Within r²SCAN ΔSCF on r²SCAN+rVV10 geometries, a C atom (in C2H7O3Si; bonded to 3 H and O; one of 2 alike) of the adsorbed product of the step O-Si(nPr)(OMe)2* + H2O → O-Si(OH)(OMe)2* + C3H8 (earlier: Si(nPr)(OMe)3 binds at O-H and loses OMe as MeOH) on (101) surface of α-cristobalite SiO2 with a single-silanol density of 4.9 nm⁻² (coverage 0.61 per nm²) (remark: not checked against measurements; the product may have lower forms) is found to have a core-level C 1s binding-energy shift (relative to C bonded to 3 H and O in gaseous Si(nPr)(OMe)3) of -0.16 eV, an initial-state part of the C 1s shift (relative to C bonded to 3 H and O in gaseous Si(nPr)(OMe)3) of 0.42 eV and a final-state (screening) part of the C 1s shift (relative to C bonded to 3 H and O in gaseous Si(nPr)(OMe)3) of -0.58 eV.